Simulation summary

* sodium copper bromide (NaCuBr2) (space group P4/mmm): PET-MAD-S 1.6 (machine-learned potential) formation energy per atom -1.03 eV atom⁻¹
* silver aluminum antimonide (Ag6AlSb) (space group Pmm2): PET-OMAD-S (machine-learned potential) formation energy per atom -0.01 eV atom⁻¹
* chromium vanadium chloride (CrVCl6) (space group R3): rev-vdW-DF2 formation energy per atom -1.33 eV atom⁻¹
* Rh4PAs (space group R-3m): DFT-LDA (remark: doubtful: it includes the strain energy of another functional's geometry) formation energy per atom -0.59 eV atom⁻¹